When MeOH adsorbed on diamond(111), with one H on each top C atom (coverage 1.14 per nm², intact) is calculated with r2SCAN+rVV10, the shortest nonbonded distance from O of the adsorbed species to H of the substrate surface is 2.65 Å, the largest-magnitude change in C-O bond length on adsorption (signed) is 0.001 Å, the largest-magnitude change in C-H bond length on adsorption (signed) is 0.001 Å and the largest-magnitude change in O-H bond length on adsorption (signed) is 0.001 Å.